We ran ωB97M-V//ωB97X-D3(BJ) on gaseous Mn(EtCp)2⁻ (anion of: bis(ethylcyclopentadienyl)manganese) and found that its 2S+1 (ground state) is 1.